1T-titanium(IV) selenide, 2D form, 2 ML | LDA | density of states within about 0.2 eV of the Fermi level 0.302 states/eV per atom
elemental silver (Ag) | LDA (VWN) (remark: doubtful) | density of states within about 0.2 eV of the Fermi level 0.277 states/eV per atom
palladium ditelluride (PdTe2), (10-10) thin film, about 10 Å thick, with sulfur in place of the outermost tellurium | GGA-PBEsol | density of states within about 0.2 eV of the Fermi level 0.532 states/eV per atom
CuNiSi in No. 216, (110)-oriented surface, 3.8 Å thin film | revPBE | density of states within about 0.2 eV of the Fermi level 0.711 states/eV per atom
hexagonal close-packed technetium, (10-10)-oriented surface, 11.8 Å thin film | r²SCAN+rVV10 | density of states within about 0.2 eV of the Fermi level 0.896 states/eV per atom
disilver fluoride (Ag2F) in No. 164, (11-20)-oriented surface, 4.3 Å thin film | r²SCAN | density of states within about 0.2 eV of the Fermi level 0.226 states/eV per atom
FeZr2 in No. 140 | LDA | density of states within about 0.2 eV of the Fermi level 0.978 states/eV per atom
1T-CrTe2 in P-3m1, sheet, 1 layer | rVV10 | density of states within about 0.2 eV of the Fermi level 0.624 states/eV per atom | spin polarisation near the Fermi level 65.76 % | largest spin moment on one atom 2.656 μB
HfNiGeSi in Pmn21 | GGA-PBEsol | density of states within about 0.2 eV of the Fermi level 0.326 states/eV per atom
Sn4Pt in No. 68, (001)-oriented surface, 12.8 Å thin film | r²SCAN | density of states within about 0.2 eV of the Fermi level 0.434 states/eV per atom
L11 CuNi, (10-10)-oriented surface, 5.1 Å thin film | GGA-PBE | density of states within about 0.2 eV of the Fermi level 1.098 states/eV per atom | spin polarisation near the Fermi level -57.24 % | largest spin moment on one atom 0.645 μB
tantalum heminitride (Ta2N) in No. 164, (10-10)-oriented surface, 8.1 Å thin film | GGA-PBE | density of states within about 0.2 eV of the Fermi level 0.641 states/eV per atom